DFT results

F4OTlV (space group P2_1/c) | r²SCAN+rVV10 | change of the mean refractive index with pressure 39.70 10⁻³ per GPa | largest stress-optic coefficient 37.82 per TPa | largest acousto-optic figure of merit for longitudinal sound 97.5 10⁻¹⁵ s³/kg | largest Brillouin figure n⁷p²/ρv 886 10⁻⁹ m² s/kg
α-cesium lead triiodide (space group Pm-3m) | r²SCAN+rVV10 | change of the mean refractive index with pressure 71.64 10⁻³ per GPa | largest stress-optic coefficient 94.4 per TPa | largest acousto-optic figure of merit for longitudinal sound 234.58 10⁻¹⁵ s³/kg | largest Brillouin figure n⁷p²/ρv 3095.5 10⁻⁹ m² s/kg
Na2PdSe2 (space group Cmc2_1) | r²SCAN | change of the mean refractive index with pressure 20.73 10⁻³ per GPa | largest stress-optic coefficient 69.23 per TPa | largest acousto-optic figure of merit for longitudinal sound 84.39 10⁻¹⁵ s³/kg | largest Brillouin figure n⁷p²/ρv 2254.1 10⁻⁹ m² s/kg
AlKTe2 (space group I4/mcm) | r²SCAN+rVV10 | change of the mean refractive index with pressure 46.09 10⁻³ per GPa | largest stress-optic coefficient 32.11 per TPa | largest acousto-optic figure of merit for longitudinal sound 69.63 10⁻¹⁵ s³/kg | largest Brillouin figure n⁷p²/ρv 1366 10⁻⁹ m² s/kg